## Ir3NiSi8 (space group Pmmm)
MACE-MPA-0 (machine-learned potential) results
K0: 178 GPa

## In6Se5S, nanosheet
r2SCAN meta-GGA results
a: 4.010 Å
b-axis lattice constant: 20.83 Å
average nearest-neighbor distance ⟨dNN⟩: 2.621 Å
thickness between the outermost atoms: 5.378 Å
d_min(S–first shell): 2.538 Å
longest S bond length in the first coordination shell: 2.550 Å

## WCrO4 (space group P-421m)
DFT (PBE) results
maximum local spin moment: 1.611 μB

## Ca4Co2O7 (space group Cmce)
PBE+U results
ΔEf: -2.5 eV atom⁻¹

## Mn6GaBi (space group P-6m2), +1.6% [0001] uniaxial strain
DFT (PBEsol) results
D(E) averaged from about 0.2 eV below to about 0.2 eV above EF: 0.942 states/eV per atom
spin polarisation in the vicinity of the Fermi level: -0.45 %
maximum local spin moment: 1.984 μB

## LaSi2NbO8 (space group I-4m2)
r2SCAN meta-GGA results
volume: 12 Å³ per atom

## Pt3Cd3SnSb (space group Pm), +1% biaxial strain in the (100) plane
DFT (PBE) results
strain energy: 0.978 meV/atom
average in-plane stress (tensile positive): 0.880 GPa

## ordered GaTe0.25Se0.25S0.5 (space group P3m1)
DFT-LDA results
hole eff. mass (directional harmonic avg.): 0.246 m_0

## ReMoWS9 (space group P3m1)
PET-MAD-S 1.6 (machine-learned potential) results
remark: without LO-TO splitting
highest optical phonon frequency at Γ: 504 1/cm

## Se (space group P3121), +1% biaxial strain in the (0001) plane
HSE06 hybrid DFT results
calculated band-gap energy: 1.2 eV
expt.: unstrained Se (grey (trigonal), P3121): band gap 1.8 eV

## Lu3ScN (space group Pm-3m), at 1.5 GPa
rVV10 results
D(E) averaged from about 0.2 eV below to about 0.2 eV above EF: 1.206 states/eV per atom

## Pd5IrGeSi2 (space group Amm2), +3% biaxial strain in the (010) plane, other dimensions held
DFT (PBE) results
D(E) averaged from about 0.2 eV below to about 0.2 eV above EF: 0.379 states/eV per atom
strain energy: 21.78 meV/atom
average in-plane stress (tensile positive): 7.414 GPa